Calculated properties

formula  system  method  remark  energy relative to the separated atoms at R = 0.6 Å [eV]  energy relative to the separated atoms at R = 0.7 Å [eV]  energy relative to the separated atoms at R = 0.8 Å [eV]
an isolated pair of neutral Si and Ir atoms  lowest electronic state found, relative to the separate atoms  scalar-relativistic PBE0  not checked against measurements  844.8  498.2  304.8